Relaxed structures from a DFT study of these cases:
- a 2-atom Mn cluster on bare TiC(100)
- a single Mn adatom on bare TiC(100)
- a 3-atom Mn cluster on bare TiC(100)
- a 4-atom Mn cluster on bare TiC(100)
- a 5-atom Mn cluster on bare TiC(100)
- a 6-atom Mn cluster on bare TiC(100)

They can include metastable forms and reference structures, such as a clean host or a free molecule. Learned potentials proposed many of the starting structures, and made any amorphous part.

A slab (C52Mn3Ti52, net moment 3.1 μB), relaxed in r2SCAN+rVV10 with the first 52 atoms held:
107
Lattice="11.0156 0 0 0 11.0156 0 0 0 25" pbc="T T F"
C 0 0 2
Ti 2.118 0.424 2
C 4.237 0.847 2
Ti 6.355 1.271 2
C 8.474 1.695 2
Ti 10.592 2.118 2
C 1.695 2.542 2
Ti 3.813 2.966 2
C 5.932 3.389 2
Ti 8.05 3.813 2
C 10.168 4.237 2
Ti 1.271 4.66 2
C 3.389 5.084 2
Ti 5.508 5.508 2
C 7.626 5.932 2
Ti 9.745 6.355 2
C 0.847 6.779 2
Ti 2.966 7.202 2
C 5.084 7.626 2
Ti 7.202 8.05 2
C 9.321 8.474 2
Ti 0.424 8.897 2
C 2.542 9.321 2
Ti 4.66 9.745 2
C 6.779 10.168 2
Ti 8.897 10.592 2
Ti 0 0 4.16
C 2.118 0.424 4.16
Ti 4.237 0.847 4.16
C 6.355 1.271 4.16
Ti 8.474 1.695 4.16
C 10.592 2.118 4.16
Ti 1.695 2.542 4.16
C 3.813 2.966 4.16
Ti 5.932 3.389 4.16
C 8.05 3.813 4.16
Ti 10.168 4.237 4.16
C 1.271 4.66 4.16
Ti 3.389 5.084 4.16
C 5.508 5.508 4.16
Ti 7.626 5.932 4.16
C 9.745 6.355 4.16
Ti 0.847 6.779 4.16
C 2.966 7.202 4.16
Ti 5.084 7.626 4.16
C 7.202 8.05 4.16
Ti 9.321 8.474 4.16
C 0.424 8.897 4.16
Ti 2.542 9.321 4.16
C 4.66 9.745 4.16
Ti 6.779 10.168 4.16
C 8.897 10.592 4.16
Ti 2.117 0.424 6.298
C 4.235 0.843 6.341
Ti 6.354 1.274 6.306
C 8.476 1.691 6.34
Ti 10.594 2.121 6.298
C 1.692 2.542 6.32
Ti 3.807 2.97 6.291
C 5.931 3.392 6.323
Ti 8.053 3.819 6.29
C 10.169 4.239 6.318
Ti 1.27 4.661 6.291
C 3.387 5.082 6.316
Ti 5.506 5.506 6.285
C 7.628 5.93 6.318
Ti 9.749 6.349 6.288
C 0.849 6.778 6.317
Ti 2.962 7.2 6.294
C 5.081 7.627 6.328
Ti 7.206 8.039 6.282
C 9.324 8.476 6.329
Ti 0.425 8.896 6.295
C 2.547 9.322 6.335
Ti 4.652 9.744 6.288
C 6.779 10.167 6.307
Ti 8.905 10.595 6.287
C 11.012 11.013 6.336
Ti 6.79 10.114 8.338
Ti 0.023 0.003 8.412
Ti 4.19 0.883 8.42
Ti 8.504 1.744 8.417
Ti 1.685 2.553 8.396
Ti 5.922 3.43 8.382
Ti 10.176 4.247 8.396
Ti 3.38 5.081 8.394
Ti 7.632 5.926 8.394
Ti 0.853 6.77 8.394
Ti 5.077 7.578 8.386
Ti 9.346 8.43 8.388
Ti 2.521 9.307 8.411
C 2.106 0.429 8.507
C 6.346 1.313 8.525
C 10.597 2.13 8.501
C 3.798 2.976 8.502
C 8.059 3.827 8.505
C 1.269 4.662 8.501
C 5.504 5.508 8.495
C 9.751 6.354 8.499
C 2.961 7.189 8.502
C 7.209 8.027 8.517
C 0.436 8.886 8.506
C 4.646 9.718 8.619
C 8.922 10.574 8.621
Mn 6.366 1.22 10.508
Mn 5.311 9.917 10.512
Mn 8.231 10.498 10.513

A slab (C52Mn3Ti52, net moment 4.2 μB), relaxed in r2SCAN+rVV10 with the first 52 atoms held:
107
Lattice="11.0156 0 0 0 11.0156 0 0 0 25" pbc="T T F"
C 0 0 2
Ti 2.118 0.424 2
C 4.237 0.847 2
Ti 6.355 1.271 2
C 8.474 1.695 2
Ti 10.592 2.118 2
C 1.695 2.542 2
Ti 3.813 2.966 2
C 5.932 3.389 2
Ti 8.05 3.813 2
C 10.168 4.237 2
Ti 1.271 4.66 2
C 3.389 5.084 2
Ti 5.508 5.508 2
C 7.626 5.932 2
Ti 9.745 6.355 2
C 0.847 6.779 2
Ti 2.966 7.202 2
C 5.084 7.626 2
Ti 7.202 8.05 2
C 9.321 8.474 2
Ti 0.424 8.897 2
C 2.542 9.321 2
Ti 4.66 9.745 2
C 6.779 10.168 2
Ti 8.897 10.592 2
Ti 0 0 4.16
C 2.118 0.424 4.16
Ti 4.237 0.847 4.16
C 6.355 1.271 4.16
Ti 8.474 1.695 4.16
C 10.592 2.118 4.16
Ti 1.695 2.542 4.16
C 3.813 2.966 4.16
Ti 5.932 3.389 4.16
C 8.05 3.813 4.16
Ti 10.168 4.237 4.16
C 1.271 4.66 4.16
Ti 3.389 5.084 4.16
C 5.508 5.508 4.16
Ti 7.626 5.932 4.16
C 9.745 6.355 4.16
Ti 0.847 6.779 4.16
C 2.966 7.202 4.16
Ti 5.084 7.626 4.16
C 7.202 8.05 4.16
Ti 9.321 8.474 4.16
C 0.424 8.897 4.16
Ti 2.542 9.321 4.16
C 4.66 9.745 4.16
Ti 6.779 10.168 4.16
C 8.897 10.592 4.16
Ti 2.123 0.427 6.293
C 4.234 0.848 6.319
Ti 6.351 1.274 6.293
C 8.472 1.694 6.325
Ti 10.591 2.124 6.293
C 1.695 2.544 6.32
Ti 3.813 2.968 6.293
C 5.93 3.39 6.317
Ti 8.047 3.818 6.291
C 10.168 4.237 6.32
Ti 1.274 4.656 6.291
C 3.391 5.083 6.317
Ti 5.508 5.506 6.293
C 7.626 5.93 6.32
Ti 9.745 6.349 6.293
C 0.849 6.779 6.325
Ti 2.97 7.199 6.293
C 5.086 7.625 6.319
Ti 7.198 8.046 6.293
C 9.322 8.476 6.338
Ti 0.425 8.897 6.299
C 2.542 9.319 6.326
Ti 4.66 9.745 6.288
C 6.779 10.17 6.326
Ti 8.896 10.593 6.299
C 11.014 11.014 6.338
Ti 0.031 0.047 8.403
Ti 4.236 0.855 8.395
Ti 8.458 1.731 8.388
Ti 1.703 2.553 8.398
Ti 5.925 3.393 8.396
Ti 10.168 4.237 8.398
Ti 3.396 5.081 8.395
Ti 7.618 5.92 8.398
Ti 0.863 6.742 8.388
Ti 5.085 7.618 8.395
Ti 9.29 8.427 8.403
Ti 2.58 9.321 8.39
Ti 6.741 10.168 8.39
C 2.124 0.43 8.506
C 6.341 1.281 8.501
C 10.595 2.127 8.507
C 3.813 2.968 8.501
C 8.047 3.815 8.5
C 1.274 4.659 8.5
C 5.508 5.505 8.501
C 9.742 6.346 8.507
C 2.98 7.192 8.501
C 7.197 8.043 8.506
C 4.66 9.745 8.497
C 0.453 8.877 8.56
C 8.867 10.612 8.56
Mn 0.313 8.973 10.52
Mn 9.009 10.519 10.52
Mn 10.171 9.749 12.716

A slab (C52Mn3Ti52, net moment 3.3 μB), relaxed in RPBE with the first 52 atoms held:
107
Lattice="11.0156 0 0 0 11.0156 0 0 0 25" pbc="T T F"
C 0 0 2
Ti 2.118 0.424 2
C 4.237 0.847 2
Ti 6.355 1.271 2
C 8.474 1.695 2
Ti 10.592 2.118 2
C 1.695 2.542 2
Ti 3.813 2.966 2
C 5.932 3.389 2
Ti 8.05 3.813 2
C 10.168 4.237 2
Ti 1.271 4.66 2
C 3.389 5.084 2
Ti 5.508 5.508 2
C 7.626 5.932 2
Ti 9.745 6.355 2
C 0.847 6.779 2
Ti 2.966 7.202 2
C 5.084 7.626 2
Ti 7.202 8.05 2
C 9.321 8.474 2
Ti 0.424 8.897 2
C 2.542 9.321 2
Ti 4.66 9.745 2
C 6.779 10.168 2
Ti 8.897 10.592 2
Ti 0 0 4.16
C 2.118 0.424 4.16
Ti 4.237 0.847 4.16
C 6.355 1.271 4.16
Ti 8.474 1.695 4.16
C 10.592 2.118 4.16
Ti 1.695 2.542 4.16
C 3.813 2.966 4.16
Ti 5.932 3.389 4.16
C 8.05 3.813 4.16
Ti 10.168 4.237 4.16
C 1.271 4.66 4.16
Ti 3.389 5.084 4.16
C 5.508 5.508 4.16
Ti 7.626 5.932 4.16
C 9.745 6.355 4.16
Ti 0.847 6.779 4.16
C 2.966 7.202 4.16
Ti 5.084 7.626 4.16
C 7.202 8.05 4.16
Ti 9.321 8.474 4.16
C 0.424 8.897 4.16
Ti 2.542 9.321 4.16
C 4.66 9.745 4.16
Ti 6.779 10.168 4.16
C 8.897 10.592 4.16
Ti 2.116 0.424 6.325
Ti 6.354 1.274 6.332
Ti 10.595 2.121 6.324
C 1.692 2.543 6.346
Ti 3.808 2.97 6.318
Ti 8.053 3.818 6.317
C 10.169 4.239 6.344
Ti 1.271 4.662 6.316
C 3.387 5.081 6.343
Ti 5.506 5.507 6.314
C 7.628 5.929 6.344
Ti 9.749 6.35 6.316
C 0.849 6.778 6.343
Ti 2.962 7.201 6.322
Ti 7.206 8.039 6.31
Ti 0.425 8.897 6.324
Ti 4.653 9.743 6.317
C 6.779 10.166 6.337
Ti 8.904 10.594 6.317
C 4.234 0.844 6.371
C 8.475 1.692 6.369
C 5.931 3.391 6.353
C 5.082 7.627 6.357
C 9.325 8.476 6.358
C 2.546 9.321 6.363
C 11.012 11.014 6.364
Ti 1.685 2.554 8.446
Ti 5.922 3.432 8.441
Ti 10.178 4.247 8.446
Ti 3.379 5.082 8.444
Ti 7.632 5.924 8.445
Ti 0.852 6.77 8.444
Ti 5.076 7.576 8.445
Ti 9.347 8.427 8.447
Ti 6.79 10.111 8.399
Ti 0.024 0.003 8.467
Ti 4.182 0.881 8.471
Ti 8.512 1.746 8.469
Ti 2.519 9.307 8.465
C 2.104 0.429 8.577
C 6.346 1.313 8.607
C 10.598 2.131 8.57
C 3.796 2.975 8.574
C 8.06 3.827 8.577
C 1.27 4.662 8.572
C 5.504 5.507 8.569
C 9.752 6.353 8.571
C 2.962 7.188 8.575
C 7.21 8.024 8.592
C 0.436 8.885 8.579
C 4.645 9.721 8.71
C 8.921 10.577 8.711
Mn 6.387 1.113 10.528
Mn 5.318 9.922 10.581
Mn 8.223 10.503 10.581

A slab (C52Mn3Ti52, net moment 3.5 μB), relaxed in PBEsol with the first 52 atoms held:
107
Lattice="11.0156 0 0 0 11.0156 0 0 0 25" pbc="T T F"
C 0 0 2
Ti 2.118 0.424 2
C 4.237 0.847 2
Ti 6.355 1.271 2
C 8.474 1.695 2
Ti 10.592 2.118 2
C 1.695 2.542 2
Ti 3.813 2.966 2
C 5.932 3.389 2
Ti 8.05 3.813 2
C 10.168 4.237 2
Ti 1.271 4.66 2
C 3.389 5.084 2
Ti 5.508 5.508 2
C 7.626 5.932 2
Ti 9.745 6.355 2
C 0.847 6.779 2
Ti 2.966 7.202 2
C 5.084 7.626 2
Ti 7.202 8.05 2
C 9.321 8.474 2
Ti 0.424 8.897 2
C 2.542 9.321 2
Ti 4.66 9.745 2
C 6.779 10.168 2
Ti 8.897 10.592 2
Ti 0 0 4.16
C 2.118 0.424 4.16
Ti 4.237 0.847 4.16
C 6.355 1.271 4.16
Ti 8.474 1.695 4.16
C 10.592 2.118 4.16
Ti 1.695 2.542 4.16
C 3.813 2.966 4.16
Ti 5.932 3.389 4.16
C 8.05 3.813 4.16
Ti 10.168 4.237 4.16
C 1.271 4.66 4.16
Ti 3.389 5.084 4.16
C 5.508 5.508 4.16
Ti 7.626 5.932 4.16
C 9.745 6.355 4.16
Ti 0.847 6.779 4.16
C 2.966 7.202 4.16
Ti 5.084 7.626 4.16
C 7.202 8.05 4.16
Ti 9.321 8.474 4.16
C 0.424 8.897 4.16
Ti 2.542 9.321 4.16
C 4.66 9.745 4.16
Ti 6.779 10.168 4.16
C 8.897 10.592 4.16
C -0.001 -0.001 6.31
Ti 2.115 0.424 6.275
C 4.233 0.845 6.314
Ti 6.354 1.275 6.28
C 8.477 1.694 6.313
Ti 10.596 2.122 6.274
C 1.691 2.544 6.294
Ti 3.807 2.971 6.271
C 5.931 3.39 6.301
Ti 8.053 3.819 6.271
C 10.17 4.24 6.293
Ti 1.271 4.663 6.269
C 3.387 5.082 6.292
Ti 5.506 5.506 6.266
C 7.628 5.928 6.292
Ti 9.749 6.35 6.268
C 0.85 6.778 6.292
Ti 2.962 7.201 6.274
C 5.082 7.624 6.304
Ti 7.206 8.033 6.259
C 9.325 8.474 6.305
Ti 0.425 8.896 6.275
C 2.544 9.32 6.31
Ti 4.652 9.742 6.276
C 6.78 10.163 6.269
Ti 8.905 10.594 6.276
Ti 5.921 3.438 8.349
Ti 3.379 5.083 8.35
Ti 6.793 10.094 8.285
Ti 0.027 0.005 8.37
Ti 4.172 0.885 8.377
Ti 8.52 1.753 8.376
Ti 1.685 2.558 8.351
Ti 10.179 4.25 8.351
Ti 7.633 5.924 8.351
Ti 0.852 6.769 8.35
Ti 5.077 7.571 8.352
Ti 9.348 8.422 8.353
Ti 2.515 9.306 8.369
C 2.104 0.43 8.468
C 6.345 1.315 8.481
C 10.597 2.132 8.463
C 3.795 2.976 8.467
C 8.061 3.827 8.471
C 1.27 4.663 8.462
C 5.505 5.505 8.461
C 9.752 6.354 8.46
C 2.963 7.19 8.467
C 7.21 8.021 8.482
C 0.436 8.887 8.469
C 4.644 9.724 8.575
C 8.92 10.579 8.576
Mn 6.411 0.997 10.29
Mn 5.322 9.986 10.361
Mn 8.194 10.559 10.361

A slab (C52Mn3Ti52, net moment 3.5 μB), relaxed in RPBE with the first 52 atoms held:
107
Lattice="11.0156 0 0 0 11.0156 0 0 0 25" pbc="T T F"
C 0 0 2
Ti 2.118 0.424 2
C 4.237 0.847 2
Ti 6.355 1.271 2
C 8.474 1.695 2
Ti 10.592 2.118 2
C 1.695 2.542 2
Ti 3.813 2.966 2
C 5.932 3.389 2
Ti 8.05 3.813 2
C 10.168 4.237 2
Ti 1.271 4.66 2
C 3.389 5.084 2
Ti 5.508 5.508 2
C 7.626 5.932 2
Ti 9.745 6.355 2
C 0.847 6.779 2
Ti 2.966 7.202 2
C 5.084 7.626 2
Ti 7.202 8.05 2
C 9.321 8.474 2
Ti 0.424 8.897 2
C 2.542 9.321 2
Ti 4.66 9.745 2
C 6.779 10.168 2
Ti 8.897 10.592 2
Ti 0 0 4.16
C 2.118 0.424 4.16
Ti 4.237 0.847 4.16
C 6.355 1.271 4.16
Ti 8.474 1.695 4.16
C 10.592 2.118 4.16
Ti 1.695 2.542 4.16
C 3.813 2.966 4.16
Ti 5.932 3.389 4.16
C 8.05 3.813 4.16
Ti 10.168 4.237 4.16
C 1.271 4.66 4.16
Ti 3.389 5.084 4.16
C 5.508 5.508 4.16
Ti 7.626 5.932 4.16
C 9.745 6.355 4.16
Ti 0.847 6.779 4.16
C 2.966 7.202 4.16
Ti 5.084 7.626 4.16
C 7.202 8.05 4.16
Ti 9.321 8.474 4.16
C 0.424 8.897 4.16
Ti 2.542 9.321 4.16
C 4.66 9.745 4.16
Ti 6.779 10.168 4.16
C 8.897 10.592 4.16
Ti 2.122 0.426 6.321
C 4.235 0.848 6.345
Ti 6.353 1.273 6.321
Ti 10.592 2.123 6.321
C 1.696 2.544 6.346
Ti 3.814 2.968 6.318
C 5.93 3.39 6.344
Ti 8.048 3.816 6.318
C 10.168 4.237 6.346
Ti 1.273 4.657 6.318
C 3.391 5.083 6.344
Ti 5.507 5.506 6.318
C 7.625 5.929 6.346
Ti 9.745 6.351 6.321
Ti 2.968 7.2 6.321
C 5.086 7.625 6.345
Ti 7.199 8.047 6.321
Ti 0.423 8.898 6.331
Ti 4.66 9.745 6.317
Ti 8.898 10.592 6.331
C 8.472 1.694 6.355
C 0.849 6.78 6.355
C 9.322 8.475 6.366
C 2.542 9.319 6.355
C 6.779 10.17 6.355
C 11.014 11.014 6.366
Ti 4.237 0.856 8.445
Ti 8.459 1.732 8.448
Ti 1.704 2.554 8.448
Ti 5.925 3.393 8.446
Ti 10.168 4.237 8.447
Ti 3.396 5.081 8.446
Ti 7.617 5.919 8.448
Ti 0.862 6.742 8.448
Ti 5.084 7.618 8.445
Ti 2.58 9.321 8.45
Ti 6.741 10.168 8.45
Ti 0.033 0.05 8.47
Ti 9.287 8.424 8.47
C 2.128 0.434 8.578
C 6.34 1.282 8.572
C 10.596 2.132 8.579
C 3.813 2.969 8.572
C 8.046 3.815 8.572
C 1.275 4.659 8.572
C 5.508 5.505 8.572
C 9.74 6.342 8.579
C 2.981 7.192 8.572
C 7.193 8.04 8.578
C 0.452 8.878 8.633
C 4.66 9.745 8.571
C 8.869 10.611 8.633
Mn 0.244 9.016 10.574
Mn 9.077 10.474 10.574
Mn 10.17 9.746 12.747

A slab (C52Mn3Ti52, net moment 2.7 μB), relaxed in PBEsol with the first 52 atoms held:
107
Lattice="11.0156 0 0 0 11.0156 0 0 0 25" pbc="T T F"
C 0 0 2
Ti 2.118 0.424 2
C 4.237 0.847 2
Ti 6.355 1.271 2
C 8.474 1.695 2
Ti 10.592 2.118 2
C 1.695 2.542 2
Ti 3.813 2.966 2
C 5.932 3.389 2
Ti 8.05 3.813 2
C 10.168 4.237 2
Ti 1.271 4.66 2
C 3.389 5.084 2
Ti 5.508 5.508 2
C 7.626 5.932 2
Ti 9.745 6.355 2
C 0.847 6.779 2
Ti 2.966 7.202 2
C 5.084 7.626 2
Ti 7.202 8.05 2
C 9.321 8.474 2
Ti 0.424 8.897 2
C 2.542 9.321 2
Ti 4.66 9.745 2
C 6.779 10.168 2
Ti 8.897 10.592 2
Ti 0 0 4.16
C 2.118 0.424 4.16
Ti 4.237 0.847 4.16
C 6.355 1.271 4.16
Ti 8.474 1.695 4.16
C 10.592 2.118 4.16
Ti 1.695 2.542 4.16
C 3.813 2.966 4.16
Ti 5.932 3.389 4.16
C 8.05 3.813 4.16
Ti 10.168 4.237 4.16
C 1.271 4.66 4.16
Ti 3.389 5.084 4.16
C 5.508 5.508 4.16
Ti 7.626 5.932 4.16
C 9.745 6.355 4.16
Ti 0.847 6.779 4.16
C 2.966 7.202 4.16
Ti 5.084 7.626 4.16
C 7.202 8.05 4.16
Ti 9.321 8.474 4.16
C 0.424 8.897 4.16
Ti 2.542 9.321 4.16
C 4.66 9.745 4.16
Ti 6.779 10.168 4.16
C 8.897 10.592 4.16
C 0 0 6.306
Ti 2.123 0.427 6.273
C 4.236 0.849 6.294
Ti 6.353 1.274 6.273
C 8.472 1.695 6.302
Ti 10.593 2.123 6.273
C 1.696 2.544 6.295
Ti 3.814 2.968 6.271
C 5.93 3.39 6.292
Ti 8.047 3.816 6.27
C 10.168 4.237 6.295
Ti 1.274 4.657 6.27
C 3.391 5.083 6.292
Ti 5.507 5.506 6.271
C 7.625 5.929 6.295
Ti 9.744 6.35 6.273
C 0.849 6.779 6.301
Ti 2.968 7.2 6.273
C 5.085 7.625 6.294
Ti 7.198 8.046 6.273
C 9.321 8.473 6.306
Ti 0.422 8.898 6.281
C 2.543 9.32 6.302
Ti 4.66 9.745 6.269
C 6.778 10.169 6.302
Ti 8.899 10.591 6.28
Ti 0.042 0.061 8.372
Ti 4.238 0.856 8.351
Ti 8.459 1.735 8.353
Ti 1.706 2.557 8.354
Ti 5.925 3.393 8.35
Ti 10.168 4.237 8.353
Ti 3.396 5.081 8.35
Ti 7.615 5.917 8.354
Ti 0.862 6.739 8.353
Ti 5.083 7.617 8.351
Ti 9.279 8.412 8.372
Ti 2.583 9.322 8.355
Ti 6.737 10.167 8.355
C 2.131 0.434 8.471
C 6.342 1.281 8.464
C 10.596 2.134 8.473
C 3.815 2.969 8.463
C 8.046 3.814 8.46
C 1.275 4.66 8.461
C 5.506 5.504 8.463
C 9.741 6.34 8.472
C 2.978 7.192 8.464
C 7.19 8.039 8.471
C 0.453 8.878 8.493
C 4.66 9.745 8.459
C 8.868 10.612 8.493
Mn 0.173 9.062 10.339
Mn 9.148 10.427 10.339
Mn 10.172 9.751 12.369

A slab (C52Mn4Ti52, net moment 1.6 μB), relaxed in r2SCAN+rVV10 with the first 52 atoms held:
108
Lattice="11.0156 0 0 0 11.0156 0 0 0 25" pbc="T T F"
C 0 0 2
Ti 2.118 0.424 2
C 4.237 0.847 2
Ti 6.355 1.271 2
C 8.474 1.695 2
Ti 10.592 2.118 2
C 1.695 2.542 2
Ti 3.813 2.966 2
C 5.932 3.389 2
Ti 8.05 3.813 2
C 10.168 4.237 2
Ti 1.271 4.66 2
C 3.389 5.084 2
Ti 5.508 5.508 2
C 7.626 5.932 2
Ti 9.745 6.355 2
C 0.847 6.779 2
Ti 2.966 7.202 2
C 5.084 7.626 2
Ti 7.202 8.05 2
C 9.321 8.474 2
Ti 0.424 8.897 2
C 2.542 9.321 2
Ti 4.66 9.745 2
C 6.779 10.168 2
Ti 8.897 10.592 2
Ti 0 0 4.16
C 2.118 0.424 4.16
Ti 4.237 0.847 4.16
C 6.355 1.271 4.16
Ti 8.474 1.695 4.16
C 10.592 2.118 4.16
Ti 1.695 2.542 4.16
C 3.813 2.966 4.16
Ti 5.932 3.389 4.16
C 8.05 3.813 4.16
Ti 10.168 4.237 4.16
C 1.271 4.66 4.16
Ti 3.389 5.084 4.16
C 5.508 5.508 4.16
Ti 7.626 5.932 4.16
C 9.745 6.355 4.16
Ti 0.847 6.779 4.16
C 2.966 7.202 4.16
Ti 5.084 7.626 4.16
C 7.202 8.05 4.16
Ti 9.321 8.474 4.16
C 0.424 8.897 4.16
Ti 2.542 9.321 4.16
C 4.66 9.745 4.16
Ti 6.779 10.168 4.16
C 8.897 10.592 4.16
Ti 2.114 0.416 6.287
C 4.238 0.843 6.336
Ti 6.358 1.259 6.294
C 8.474 1.691 6.335
Ti 10.594 2.114 6.284
C 1.694 2.541 6.32
Ti 3.8 2.962 6.291
C 5.931 3.389 6.313
Ti 8.063 3.817 6.291
C 10.169 4.238 6.32
Ti 1.269 4.665 6.284
C 3.389 5.088 6.335
Ti 5.505 5.52 6.294
C 7.625 5.936 6.336
Ti 9.749 6.363 6.287
C 0.844 6.781 6.316
Ti 2.962 7.206 6.291
C 5.085 7.623 6.334
Ti 7.204 8.053 6.293
C 9.322 8.477 6.318
Ti 0.424 8.897 6.286
C 2.541 9.317 6.318
Ti 4.659 9.742 6.293
C 6.778 10.171 6.334
Ti 8.901 10.588 6.291
C 0.003 11.013 6.316
Ti 5.931 3.389 8.324
Ti 4.195 0.788 8.409
Ti 8.532 1.654 8.408
Ti 1.657 2.529 8.383
Ti 10.206 4.25 8.383
Ti 3.331 5.125 8.408
Ti 7.668 5.991 8.409
Ti 0.838 6.793 8.391
Ti 5.074 7.654 8.409
Ti 9.334 8.485 8.393
Ti 2.529 9.309 8.393
Ti 6.788 10.141 8.409
Ti 0.009 11.001 8.391
C 2.112 0.407 8.499
C 10.601 2.108 8.499
C 3.772 2.956 8.529
C 8.091 3.823 8.529
C 1.262 4.671 8.499
C 9.751 6.371 8.499
C 2.951 7.21 8.499
C 7.212 8.065 8.506
C 0.424 8.897 8.498
C 4.651 9.73 8.506
C 8.912 10.585 8.499
C 6.361 1.246 8.625
C 5.502 5.533 8.625
Mn 6.228 1.886 10.512
Mn 3.926 2.993 10.47
Mn 7.937 3.786 10.47
Mn 5.635 4.892 10.512

A slab (C52Mn4Ti52, net moment 0.1 μB), relaxed in r2SCAN+rVV10 with the first 52 atoms held:
108
Lattice="11.0156 0 0 0 11.0156 0 0 0 25" pbc="T T F"
C 0 0 2
Ti 2.118 0.424 2
C 4.237 0.847 2
Ti 6.355 1.271 2
C 8.474 1.695 2
Ti 10.592 2.118 2
C 1.695 2.542 2
Ti 3.813 2.966 2
C 5.932 3.389 2
Ti 8.05 3.813 2
C 10.168 4.237 2
Ti 1.271 4.66 2
C 3.389 5.084 2
Ti 5.508 5.508 2
C 7.626 5.932 2
Ti 9.745 6.355 2
C 0.847 6.779 2
Ti 2.966 7.202 2
C 5.084 7.626 2
Ti 7.202 8.05 2
C 9.321 8.474 2
Ti 0.424 8.897 2
C 2.542 9.321 2
Ti 4.66 9.745 2
C 6.779 10.168 2
Ti 8.897 10.592 2
Ti 0 0 4.16
C 2.118 0.424 4.16
Ti 4.237 0.847 4.16
C 6.355 1.271 4.16
Ti 8.474 1.695 4.16
C 10.592 2.118 4.16
Ti 1.695 2.542 4.16
C 3.813 2.966 4.16
Ti 5.932 3.389 4.16
C 8.05 3.813 4.16
Ti 10.168 4.237 4.16
C 1.271 4.66 4.16
Ti 3.389 5.084 4.16
C 5.508 5.508 4.16
Ti 7.626 5.932 4.16
C 9.745 6.355 4.16
Ti 0.847 6.779 4.16
C 2.966 7.202 4.16
Ti 5.084 7.626 4.16
C 7.202 8.05 4.16
Ti 9.321 8.474 4.16
C 0.424 8.897 4.16
Ti 2.542 9.321 4.16
C 4.66 9.745 4.16
Ti 6.779 10.168 4.16
C 8.897 10.592 4.16
C 0.005 0.001 6.328
Ti 2.118 0.422 6.293
C 4.241 0.848 6.329
Ti 6.346 1.269 6.292
C 8.474 1.691 6.338
Ti 10.602 2.121 6.292
C 1.692 2.542 6.33
Ti 3.812 2.967 6.292
C 5.932 3.389 6.337
Ti 8.049 3.813 6.306
C 10.167 4.236 6.337
Ti 1.273 4.665 6.292
C 3.386 5.086 6.32
Ti 5.503 5.514 6.29
C 7.626 5.933 6.326
Ti 9.745 6.362 6.289
C 0.848 6.782 6.318
Ti 2.965 7.204 6.29
C 5.082 7.625 6.317
Ti 7.201 8.049 6.286
C 9.322 8.473 6.317
Ti 0.428 8.893 6.288
C 2.543 9.32 6.317
Ti 4.659 9.741 6.292
C 6.776 10.166 6.327
Ti 8.901 10.58 6.287
Ti 4.208 0.833 8.398
Ti 8.488 1.624 8.375
Ti 1.724 2.549 8.401
Ti 5.883 3.438 8.406
Ti 10.196 4.298 8.404
Ti 3.38 5.101 8.394
Ti 7.617 5.977 8.389
Ti 0.855 6.793 8.394
Ti 5.075 7.626 8.393
Ti 9.327 8.467 8.392
Ti 2.546 9.313 8.393
Ti 6.775 10.121 8.392
Ti 0.022 10.972 8.392
C 2.13 0.415 8.505
C 3.803 2.974 8.511
C 1.275 4.674 8.509
C 5.495 5.523 8.5
C 9.751 6.371 8.501
C 2.964 7.206 8.503
C 7.2 8.05 8.505
C 0.427 8.895 8.504
C 4.652 9.732 8.504
C 8.902 10.567 8.497
C 6.343 1.243 8.58
C 10.615 2.098 8.581
C 8.04 3.857 8.568
Mn 6.492 1.518 10.513
Mn 10.368 2.284 10.517
Mn 8.115 3.493 10.485
Mn 8.579 1.132 11.976
